First-principles data

## substitutional Ni on the Al sublattice at the Al$_3$Sc(111)/bilayer graphene coincidence interface, lowest-energy configuration, one solute atom per 0.87 nm² of interface, 3:16 surface-cell coincidence, in-plane rotation of 30°, in-plane strains of 1.8% and 1.8% in the graphene
r2SCAN+rVV10 results
remark: an idealized interface, with no sites tried inside the graphene
closest Ni-Al separation at the solute atom: 2.75 Å
closest Ni-Sc separation at the solute atom: 2.91 Å
Bader charge of the nickel solute: -1.18 e
Voronoi cell volume of the Ni solute: 16.0 Å³

## Ni at the Σ5 (210)[001] symmetric tilt grain boundary in fcc Al, most stable site, one solute atom per 0.89 nm²
DFT-r2SCAN results
remark: may depend on the cell's size
closest Ni-Al separation at the solute atom: 2.39 Å
Voronoi cell volume of the Ni solute: 12.4 Å³

## Ni substituting for Sc at the coincidence interface of Al3Sc(111) with O-terminated α-quartz SiO2(0001), most stable site, one solute atom per 0.87 nm², matched at 3:4 surface cells, rotated by 30°, SiO2 strained by 1.7% and 1.7%
DFT-r2SCAN results
remark: an idealized interface, with no sites tried inside the SiO2; the partner has distorted; a lower structure may exist
closest Ni-Al separation at the solute atom: 2.32 Å
Bader charge of the nickel solute: -3.65 e
Voronoi cell volume of the Ni solute: 13.7 Å³